First-principles data

the reaction SiH2OH* → SiH2* + OH* on Ru(10-15) by RPBE//rev-vdW-DF2 (remark: a bond is so stretched that an adsorbate may be little more than its pieces; the barrier may be far too high, as the path may not begin at the reactant's lowest pose) => forward barrier Ea,fwd, referenced to the adsorbed reactant 1.05 eV
elementary step BHOC(CH3)(CHC(CH3)(O))* → BOC(CH3)(CHC(CH3)(O))* + H* over the Mo(321) slab by r2SCAN+rVV10//rev-vdW-DF2 (remark: the same calculation in rev-vdW-DF2 missed its lab check) => forward barrier Ea,fwd, referenced to the adsorbed reactant 0.20 eV
decomposition of TiCl3* to TiCl2* + Cl* over silicon-terminated C54 TiSi2(111) with additional preadsorbed silicon (13.2 atoms/nm²), surface cell area 1.36 nm² by rev-vdW-DF2 (remark: this method missed its lab check on clean surfaces' barriers; the search may have missed a lower arrangement of the layer) => forward barrier Ea,fwd, referenced to the adsorbed reactant 0.74 eV
elementary step CH3CH2CH2* + * → CH3CH2CH* + H* on Rh(111) by r2SCAN+rVV10//rev-vdW-DF2 (remark: the same calculation in rev-vdW-DF2 missed its lab check; the slab's lower magnetic state isn't used) => forward barrier Ea,fwd, referenced to the adsorbed reactant 0.24 eV
elementary step AlHCl* + * → AlCl* + H* on Ir(111) by optB88-vdW//rev-vdW-DF2 (remark: the same calculation in rev-vdW-DF2 missed its lab check; a bond is so stretched that an adsorbate may be little more than its pieces) => forward barrier Ea,fwd, referenced to the adsorbed reactant 0.19 eV
surface step cyclo[CH2CH2CH2CH2CH2CH2]* → cyclo[CH2CH2CH2CH2CH2CH]* + H* on the Ru/Si-terminated CsCl-type RuSi(110) surface by RPBE//rev-vdW-DF2 (remark: the reactant is unbound in this method, so this means little) => forward barrier Ea,fwd, referenced to the adsorbed reactant 1.30 eV
AlFI2_ad → AlFI_ad + I_ad on Al-terminated γ-TiAl (110) by rev-vdW-DF2 (remark: this method missed its lab check) => forward barrier Ea,fwd, referenced to the adsorbed reactant 0.16 eV, transition-state energy relative to the gas-phase reactant -2.19 eV
the reaction CHNH2* → NH2* + CH* on Si-terminated HfSi(210) (axes b < c < a) by RPBE//rev-vdW-DF2 => forward barrier Ea,fwd, referenced to the adsorbed reactant 0.85 eV
the reaction AlCpI2* → AlI2* + (Cp)* on Al/Ir-terminated IrAl(110) by RPBE//rev-vdW-DF2 (remark: further bonds break past the saddle) => forward barrier Ea,fwd, referenced to the adsorbed reactant 0.71 eV, transition-state energy relative to the gas-phase reactant -0.97 eV
reaction Ni(iPr-amd)* → Ni(CH3CH(CH2)NC(CH3)NCH(CH3)CH3)* + H* on Al/Ni-terminated NiAl(110), iPr-amd: N,N'-diisopropylacetamidinate by optB88-vdW//rev-vdW-DF2 (remark: the same calculation in rev-vdW-DF2 missed its lab check; the barrier may be too low, as DFT didn't follow the whole path) => forward barrier Ea,fwd, referenced to the adsorbed reactant 0.84 eV
SiF3N(CH3)2(ads) → SiF2N(CH3)2(ads) + F(ads) on NiSi(111) with mixed Ni/Si termination by optB88-vdW//rev-vdW-DF2 (remark: the same calculation in rev-vdW-DF2 missed its lab check; the saddle is mainly another motion than the bond's breaking) => forward barrier Ea,fwd, referenced to the adsorbed reactant 0.49 eV, transition-state energy relative to the gas-phase reactant -0.23 eV
decomposition CHC* → C2* + H* over Si-terminated IrSi(011), indexed with b < a < c by optB88-vdW//rev-vdW-DF2 (remark: the same calculation in rev-vdW-DF2 missed its lab check) => forward barrier Ea,fwd, referenced to the adsorbed reactant 1.81 eV
the reaction SiCl3* → SiCl2* + Cl* on Si-terminated tetragonal MoSi2(112) by rev-vdW-DF2 (remark: this method missed its lab check) => forward barrier Ea,fwd, referenced to the adsorbed reactant 0.23 eV
decomposition CH3CHCHCH* → CH3CCHCH* + H* over Si-terminated PtSi(011), indexed with b < a < c by RPBE//rev-vdW-DF2 (remark: the barrier may be too low, as DFT didn't follow the whole path) => forward barrier Ea,fwd, referenced to the adsorbed reactant 1.55 eV
CH3CC(ads) → CH2CC(ads) + H(ads) on Al3Sc(111) with mixed Al/Sc termination by rev-vdW-DF2 (remark: this method missed its lab check) => forward barrier Ea,fwd, referenced to the adsorbed reactant 0.96 eV
BBB(ads) → B2(ads) + B(ads) on CoSi(100) with mixed Co/Si termination by optB88-vdW//rev-vdW-DF2 (remark: the same calculation in rev-vdW-DF2 missed its lab check; the surface itself rearranges; an adsorbed atom has sunk below the surface; the saddle has no imaginary mode on a rigid slab) => forward barrier Ea,fwd, referenced to the adsorbed reactant 0.87 eV
fragmentation of surface-bound MoO(H2O)(NH2) into surface-bound MoO(NH2) and H2O on the (001) face of beta-Mo2N terminated by molybdenum and nitrogen by optB88-vdW//rev-vdW-DF2 (remark: the same calculation in rev-vdW-DF2 missed its lab check; the saddle is mainly another motion than the bond's breaking) => forward barrier Ea,fwd, referenced to the adsorbed reactant 0.34 eV
CHCCH(a) → CHC(a) + CH(a) on the copper (111) surface by optB88-vdW//rev-vdW-DF2 (remark: the same calculation in rev-vdW-DF2 missed its lab check) => forward barrier Ea,fwd, referenced to the adsorbed reactant 1.82 eV
the reaction SiH2Br2* → SiH2Br* + Br* on Si-terminated Mo3Si(110) by RPBE//rev-vdW-DF2 (remark: it probably has a faster way to split) => forward barrier Ea,fwd, referenced to the adsorbed reactant 0.26 eV, transition-state energy relative to the gas-phase reactant -0.56 eV
elementary step *NH → *H + *N on Ni(111) by optB88-vdW//rev-vdW-DF2 (remark: the same calculation in rev-vdW-DF2 missed its lab check) => forward barrier Ea,fwd, referenced to the adsorbed reactant 1.43 eV
breakdown of CHCHCHCHCH already adsorbed on Al/Rh-terminated RhAl(110) into CHCHCH* and C2H2* by RPBE//rev-vdW-DF2 => forward barrier Ea,fwd, referenced to the adsorbed reactant 0.93 eV
decomposition of adsorbed Ti(N(CH3)2) to an adsorbed Ti atom and adsorbed N(CH3)2 on the Al-terminated (110) surface of Al3Ti by r2SCAN+rVV10//rev-vdW-DF2 (remark: the same calculation in rev-vdW-DF2 missed its lab check; the program warned about an electronic state) => forward barrier Ea,fwd, referenced to the adsorbed reactant 0.95 eV
splitting of adsorbed SiI2N(CH3)2 into adsorbed SiIN(CH3)2 and one iodine adatom on the silicon-terminated (210) face of TiSi (axis lengths b < c < a) by rev-vdW-DF2 (remark: this method missed its lab check) => forward barrier Ea,fwd, referenced to the adsorbed reactant 0.06 eV
elementary step AlHCl* + * → AlCl* + H* on Co(0001) by r2SCAN+rVV10//rev-vdW-DF2 (remark: the same calculation in rev-vdW-DF2 missed its lab check; the saddle is mainly another motion than the bond's breaking) => forward barrier Ea,fwd, referenced to the adsorbed reactant 0.21 eV
the reaction CoCl* → Co* + Cl* on Si-terminated CoSi2(111) precovered with 2.7 Co per nm², 1.12 nm² cell by r2SCAN+rVV10//rev-vdW-DF2 (remark: the same calculation in rev-vdW-DF2 missed its lab check on clean surfaces' barriers; may include the slab's own magnetism; the program warned about an electronic state; the top lies below the separated reactants or products) => forward barrier Ea,fwd, referenced to the adsorbed reactant 0.06 eV, reverse activation energy relative to the separately adsorbed products -0.14 eV, coverage-induced shift of the transition-state energy from its clean-surface value, both relative to the gas phase 0.01 eV